Computed values

[GGA-PBEsol] Zn3Y6Al2In intermetallic in Immm: compression modulus = 68 GPa
[GGA-PBEsol] MgMoPd6 intermetallic in P4/mmm: compression modulus = 187 GPa
[HSE] MgPt2In intermetallic in P4/mmm: compression modulus = 153 GPa
[SevenNet-0 (machine-learned potential)] Fe2NiTe3 (iron nickel telluride) in R-3c: compression modulus = 88 GPa
[GGA-PBEsol] GeO2 (germanium dioxide) in Fddd: compression modulus = 182 GPa; vs expt.: GeO2 (rutile type, P42/mnm): bulk modulus = 250 GPa
[PBEsol+U+D3(BJ)-ATM] Mg6ZrO8 (magnesium zirconium oxide) in Fm-3m: compression modulus = 137 GPa
[GGA-PBEsol] MoPt3Al2 intermetallic in P4/mmm: compression modulus = 237 GPa
[BEEF-vdW] PtAlO2 (platinum aluminum oxide) in R-3m: compression modulus = 204 GPa
[HISS] CuRb5O2Te in P4/mmm: compression modulus = 23 GPa
[GGA-PBEsol] La5Al intermetallic in Cmmm: compression modulus = 29 GPa
[PET-OMAD-S (machine-learned potential)] Ti2MoPt intermetallic in Fm-3m: compression modulus = 188 GPa
[PET-OMat-S (machine-learned potential)] Mo4C2SiGe in P-6m2: compression modulus = 215 GPa
[PET-MAD-S 1.6 (machine-learned potential)] Ta2VMo2 intermetallic in R-3m: compression modulus = 170 GPa
[PET-OMat-S (machine-learned potential)] LuNiF6 (lutetium nickel fluoride) in R-3: compression modulus = 17 GPa
[GGA-PBEsol] HgAg2GeS4 in I-42m: compression modulus = 66 GPa
[GGA-PBEsol] Zr3VRu4 intermetallic in Im-3m: compression modulus = 208 GPa
[MACE-MPA-0 (machine-learned potential)] In2CO in R-3m: compression modulus = 115 GPa
[PET-OMAD-S (machine-learned potential)] ZrIrBi intermetallic in F-43m: compression modulus = 132 GPa
[GGA-PBEsol] SnHgAg2SSe3 in Cm: compression modulus = 54 GPa
[GGA-PBEsol] Ga3CuSb2Se2 in P-4m2: compression modulus = 59 GPa
[optPBE-vdW] Cd2Hg2SeTe3 in Fmm2: compression modulus = 36 GPa
[GGA-PBEsol] RbLi2PSe2S2 in Fmm2: compression modulus = 27 GPa
[PET-OMat-S (machine-learned potential)] Ca2La4Pd3Pt3 intermetallic in I4/mmm: compression modulus = 64 GPa
[GGA-PBEsol] Ir2Si3Ge in Pm: compression modulus = 175 GPa